Simulation summary

According to SevenNet-l3i5 (machine-learned potential), a two-dimensional structure of ordered HfVS2Te0.5Se1.5 has an energy of mixing from HfVS2Te2 and HfVS2Se2 as such sheets of -5.322 meV/atom.